DFT results

Formula  Symmetry  Method  Remark  Heat of formation [eV per atom]  experiment
Cd7SSe3Te3  Cm  r2SCAN  -  -0.52  -
LaVO3  Pm-3m  PBEsol  not the ground state  -3.02  -
BiNbO4  Cmmm  r2SCAN  -  -2.12  -
Fe4NiB2As  I4/mcm  PBE  -  -0.22  -
SnWO5  Pc  PBE  -  -1.79  -
GeSn2N4  Pm  PBEsol  doubtful  0.14  -
Ga2Pb  Fd-3m  PET-OMat-S (machine-learned potential)  -  0.05  -
rock-salt HfN  -  LDA  -  -2.27  formation enthalpy = -369.4 kJ/mol (NaCl type)
α-Si3N4  -  PW91  doubtful: it includes the strain energy of another functional's geometry  -1.13  formation enthalpy = -828.9 kJ/mol (α)
ordered Ba0.5Sr0.5TiO3  P4/mmm  PBEsol  -  -3.27  -
Hf5Nb3C8  P4mm  SevenNet-l3i5 (machine-learned potential)  -  -0.84  -
AgMgHBr2  P2/m  MACE-MPA-0 (machine-learned potential)  -  -0.64  -